hydroxylated α-cristobalite SiO2(101) with 4.9 single silanols per nm², reaction O-Co(C5H5)* + H2O → O-Co(OH)* + CpH (co-reactant's ligand exchange; following O-H* + CoCp2 → O-Co(C5H5)* + CpH; the grafted Co is bonded to one O and one OH of the surface), surface cell area 1.63 nm²
functional: r²SCAN+rVV10
remark: not checked against measurements; its electronic state is in doubt; the reference surface isn't in its lowest form; the reference surface relaxed to a lower form
adsorption energy before reaction (negative if bound): -0.89 eV

amorphous phase of InGaZnO4 (3 K/ps quench), Ga atom (bonded to 4 O; 3.30 Å from the defect) at an O vacancy holding one H (charge -1; as H on metal; the missing O was bonded to 1 In, 1 Ga and 2 Zn; nearest metals Zn at 1.6 Å, Zn at 1.9 Å, Ga at 2.2 Å, In at 2.6 Å and Ga at 3.0 Å)
functional: HSE06 on r²SCAN geometries
remark: such values missed their lab check; a learned potential made the glass; metals trap two of the electrons, and in HSE06 such forms are almost never as stable as charge +1
quadrupole coupling C_Q of ⁷¹Ga: 23.1 MHz

N-doped Σ13 (431)[-111] symmetric tilt grain boundary of bcc Mo, solute coverage 0.99 atoms/nm²
functional: r²SCAN
remark: this method missed its lab check
segregation energy from its most stable site in bulk Mo (negative if bound) (most stable site): -1.66 eV

slab model of the tetragonal HfO2 (112) surface (P42/nmc, free-standing, 8 cation layers), Miller indices referred to a 3.6 × 3.6 × 5.2 Å cell, 1 HCl adsorbed per 36 Å² surface cell on each side
functional: PBEsol on r²SCAN+rVV10 geometries
remark: not checked against measurements; it may have no barrier to the lower form; only metastable
surface energy (mean of both faces, relative to the crystal and free HCl at 0 K): 0.5 J/m²
energy relative to the bulk monoclinic (P21/c) phase and free HCl at 0 K: 290.2 meV per cation
energy change from the bare film (per HCl taken up, negative if favorable): -2.623 eV

Si(100)-(2×1), with one H on each dimer atom, reaction Si-H* + MoO2Cl2 → Si-(MoO2Cl2·H)*, 1.18 nm² cell
functional: rev-vdW-DF2//r²SCAN+rVV10
remark: r2SCAN+rVV10 missed its lab check on barriers
transition-state energy (relative to the separated reactants): 0.25 eV